Calculated properties

According to HSEsol, Ca2MgPd2 [Immm] has a theoretical band gap of 0.00 eV. According to HSEsol, AlCTi3 [Pm-3m] (+0.75% uniaxial strain along [110]) has a density of states within about 0.2 eV of the Fermi level of 0.417 states/eV per atom, an energy relative to the unstrained cell of 0.688 meV/atom and a uniaxial stress, positive in tension of 2.051 GPa.